Simulation summary

At the r2SCAN+rVV10 level, Sc₃Te₄ (#65) shows a mean atoms-in-molecules (AIM) charge on Sc of 1.63 e and a mean atoms-in-molecules (AIM) charge on Te of -1.23 e.